Simulation summary

1. wurtzite GaN with Sc on 16.7% of the cation sites, (0001) film at +2% biaxial strain, one quasi-random Ga40Sc8N48 cell, uniform polarization reversal through the layered hexagonal structure: LDA (remark: the same calculation in r2SCAN+rVV10 missed its lab check; real films switch at far lower fields) theoretical intrinsic coercivity from the steepest slope of the polarization-reversal path, forward 27.7 MV/cm, intrinsic E_c from the steepest slope of the path (backward) 27.9 MV/cm
2. a shorted capacitor of wurtzite AlN (0001) between Cu(110) electrodes, 8 cation planes thick, fcc Cu strained to fit the film, abrupt single-domain model: RPBE on r2SCAN+rVV10 geometries (remark: not checked against measurements) E_z in the film (+z along the out-of-plane polarization) -6.3 MV/cm
3. interstitial F in a-InGaZnO₄ at a reduced density of 4.75 g/cm³, fluoride site in the -1 state, F bound to 2 Zn (1.94, 2.05 Å), E_F at the CB edge, ref. ½F₂: HSE06 (relaxed in HSE06) (remark: a learned potential made the glass; not checked against measurements; one site in one model) E_f (q = -1) -3.14 eV
4. CH₂CH(CH₂)OH(a) → CH₂C(CH₂)OH(a) + H(a) on the Ir(111) facet: RPBE//rev-vdW-DF2 (remark: not checked against measurements) reaction energy with each species adsorbed separately -0.24 eV
5. wurtzite AlN with Zn on 8.33% of the cation sites and O on 8.33% of the anion sites, stress-free, one quasi-random Al44Zn4N44O4 cell, single domain: r2SCAN+rVV10 (remark: not checked against measurements) elastic tensor component C11 382 GPa, elastic tensor component C12 136 GPa, elastic tensor component C13 108 GPa, elastic tensor component C33 371 GPa, elastic tensor component C44 112 GPa
6. the reactant complex of the gas-phase reaction HCl + SiH(NH2)3 → H2 + SiCl(NH2)3, singlet; second reactant: a molecular model of a hydride on nitride; surface modeled: silicon nitride: ωB97X-D3(BJ) entropy relative to the separated reactants at 298 K and 1 bar -127.1 J/(mol K), length of the additional H-N bond between the two reactants 1.73 Å, Mayer bond order for the additional inter-reactant H-N bond 0.12, total Hirshfeld charge of the reactant 1 fragment -0.14 e
7. silanol-terminated SiO₂(101) in the α-cristobalite structure, α_OH = 4.9 OH/nm² (single silanols only), reaction Hf-O-H* + Zr(NMe2)4 → Hf-O-Zr(NMe2)3* + HNMe2 (next cycle's ligand exchange; following O-H* + HfCl4 → O-HfCl3* + HCl and then O-HfCl3* + H2O → O-HfCl2(OH)* + HCl and then O-HfCl2(OH)* + H2O → O-HfCl(OH)2* + HCl and then O-HfCl(OH)2* + H2O → O-Hf(OH)3* + HCl; the grafted Hf is bonded to one O and one OH of the surface), surface cell area 1.63 nm²: r2SCAN+rVV10 (remark: this method missed its lab check on barriers) forward reaction barrier from the adsorbed state 0.19 eV, transition-state energy relative to the separated reactants -2.01 eV, reverse activation energy from the adsorbed products 0.99 eV, overall kinetic barrier for reaction and desorption (largest cumulative climb between any state and a later one) 1.38 eV
8. SiF adsorbed on Co/Si-terminated CoSi₂(110), 1.21 nm² surface supercell: rev-vdW-DF2 electron work function at a surface coverage of 7.4 nm⁻² 6.28 eV, layer-averaged Bader charge of the adsorbates at a surface density of 7.4 nm⁻² 0.07 e, electron work function at a surface coverage of 9.9 nm⁻² 6.24 eV, layer-averaged Bader charge of the adsorbates at a surface density of 9.9 nm⁻² 0.16 e, electron work function at a surface coverage of 10.7 nm⁻² 6.27 eV, layer-averaged Bader charge of the adsorbates at a surface density of 10.7 nm⁻² 0.15 e